DFT results

Compound  System  Functional  Remark  Result
Ga2O3 (amorphous)  hydroxyl's O at interstitial H (charge -1; with two electrons trapped on metals)  r2SCAN ΔSCF  a learned potential made the glass; most sites include a lasting rearrangement of the glass; most sites are probably less stable than at charge +1  1σ of the O 1s CLS (N = 16 sites) 0.56 eV
amorphous phase of In-Ga-Zn-O with 3:2:1 cation stoichiometry  O atom (bonded to 2 In and 1 Ga; 2.69 Å from the defect) at an O vacancy (charge +2; the missing O was bonded to 2 In, 1 Ga and 1 Zn; nearest metals Zn at 2.5 Å, In at 2.8 Å, Ga at 2.8 Å, In at 3.3 Å and In at 3.5 Å)  HSE06 on r2SCAN geometries  such values missed their lab check; a learned potential made the glass; includes a lasting rearrangement of the glass; the sign means little, as η is near 1  ¹⁷O quadrupolar coupling constant C_Q 2.87 MHz